PET-OMat-S (machine-learned potential) gives In₄Ga₂P₅As (P3m1) a volume per atom of 25.1 Å^3/atom.